Simulation summary

crystal	symmetry	case	observed	functional	remark	result
P1 Se2 Sn2	R-3m	-	-	r2SCAN+D3(BJ)	-	V/N 24.3 Å^3/atom
Pt7 V1	Fm-3m	-	-	LAK	doubtful: it includes the strain energy of another functional's geometry	enthalpy of formation -0.17 eV atom⁻¹
C3 Hf2 W2	C2/m	-	-	r2SCAN	-	density 14.27 g/cm³; nearest-neighbor distance averaged over all atoms 2.140 Å; cell parameter a 10.72 Å; b-axis lattice constant 3.166 Å; cell length c 5.420 Å; β angle of the conventional unit cell 105.7 °
Co2 Fe1	I4/mcm	-	-	PBEsol	-	computed electronic band gap 0.00 eV
Hf1 O7 Sr3 Zr1	I4mm	-	-	MACE-MPA-0+D3(BJ) (machine-learned potential)	-	enthalpy of formation -3.44 eV atom⁻¹
Al1 Mo2 Rh1	P4/mmm	lattice fixed to that of Mo2RhCo	-	HSE06	-	computed electronic band gap 0.00 eV
ZrMnZn3Hg	R3m	+2.4% uniaxial strain along [0001]	-	PBEsol	-	cell parameter a 4.990 Å; cell length c 13.33 Å; density 9.407 g/cm³; nearest-neighbor distance averaged over all atoms 2.643 Å; shortest Hg nearest-neighbour distance 2.626 Å; longest Hg–neighbour distance in the first coordination sphere 3.005 Å
C1 S2	P4_2/mnm	-	-	HSE06+D3	-	computed electronic band gap 4.07 eV
sulvanite-type Cu3NbTe4	-	-	-	PBEsol	-	V/N 26.1 Å^3/atom
R-Nb2O5	-	(010)-plane biaxial strain: +2%	-	r2SCAN	-	harmonic average of the effective mass of holes over crystal directions 1.985 mₑ; total energy per atom referenced to zero strain 8.402 meV atom⁻¹; half-trace of the in-plane stress tensor (compression negative) 4.821 GPa
C6H7N3O3	P21/c	-	-	HSE06+D3(BJ)	doubtful	harmonic average of the effective mass of holes over crystal directions 5.023 mₑ
CuAg3Zn2Si2S8	P1	-2% uniaxial strain along [010]	-	HSE06	-	computed electronic band gap 2.58 eV
Na2 Se4 Si1 Zn1	I-42m	-	-	HSE06	-	density 3.593 g/cm³; nearest-neighbor distance averaged over all atoms 2.447 Å; cell parameter a 5.561 Å; cell length c 13.61 Å; Zn-site bond length averaged over the 4 nearest neighbours 2.515 Å
P1 S2 Sc1 Se2	P1	-	-	LDA	-	computed electronic band gap 0.71 eV
Ni1 Pd5	C2/m	lattice fixed to that of PtPd5	-	PBEsol	-	DOS near EF (about ±0.2 eV) 1.711 states/eV per atom; spin polarisation of the electronic states near the Fermi level -60.72 %; maximum local spin moment 1.039 μ_B
SrMgSi	Pnma	-2% uniaxial strain along [100]	-	PBEsol	-	total energy per atom referenced to zero strain 2.993 meV atom⁻¹; uniaxial stress σ (positive in tension) -1.924 GPa
Mo1 Nb6 Pd1	Cmmm	pressurized to 12 GPa	-	r2SCAN	-	longest Nb–neighbour distance in the first coordination sphere 3.289 Å; ΔV/V0 -5.375 %
Ge1 Hf2 O8 Sn1	I-4m2	[110]–[001] shear strain: +2.25%	-	B3PW91	-	computed lowest direct bandgap 5.311 eV
Au1 Cl1 Cs4 I2	P-1	lattice fixed to that of Rb4AuI2Cl	-	r2SCAN	doubtful	harmonic average of the effective mass of holes over crystal directions 2.119 mₑ
Ag3 Cr1 Te4	Imm2	-	-	PET-OMat-S (machine-learned potential)	-	bulk modulus B0 15 GPa
ordered Sn0.25Si0.75O2	Cmmm	-	-	TM	-	computed lowest direct bandgap 3.564 eV
WRu4Ag3	I4/mmm	-	-	r2SCAN+rVV10	-	V/N 14.9 Å^3/atom
Pb2SnZnTe4	Pm	-	-	PBEsol	-	computed electronic band gap 0.46 eV
chalcopyrite AgInS2	I-42d	(001)-plane biaxial strain: +2.25%	unstrained AgInS2 (chalcopyrite, I-42d): band gap = 1.9 eV (298 K, low-temperature form)	r2SCAN	-	computed lowest direct bandgap 0.801 eV